DFT results

Within r2SCAN, the point defect Fe_Pt[0] in FeCo₂PtN [P4/mmm] (30 atoms per supercell) is found to have a N(E) within ~0.4 eV of EF of 0.551 states/eV per atom, a spin polarization near the Fermi level of -66.36 %, a total spin magnetic moment of the cell of 41.84 Bohr magnetons and a largest local magnetic moment (spin contribution) of 3.178 Bohr magnetons.

The point defect Cuᵢ[0] in Ga₆As₅Sb [Pm] (48-atom supercell, elemental reference states) was studied in rev-vdW-DF2 (remark: doubtful: it includes the strain energy of another functional's geometry), where its ΔEf equals 1.62 eV.

Ta4Ag7PdCu4 [I4mm] was studied in r2SCAN, where its theoretical energy band gap equals 0.00 eV.

Within PET-OMat-S (machine-learned potential), LaRuIn₄ [Pmma] (remark: without LO-TO splitting) is found to have a highest optical phonon frequency at Γ of 244 cm⁻¹.

a (100)-oriented RhNiP surface [P4/nmm] (film thickness 8.7 Å) was studied in HSE06, where its theoretical energy band gap equals 0.00 eV.

Within r2SCAN, Zr₃IrRhAuZn₃ [P3] is found to have a unit-cell parameter a of 7.335 Å and a c lattice constant of 3.325 Å.

Within HSE06, a (10-11) film of Au4InGa2 (about 11 Å thick (on the ordered crystal's own axes)) is found to have a theoretical energy band gap of 0.00 eV.

Within r2SCAN+SOC, BaLaTe₂ [R3̄m] is found to have a N(E) within ~0.2 eV of EF of 0.517 states/eV per atom and a ⟨vF⟩ of 4.935 10⁵ m/s.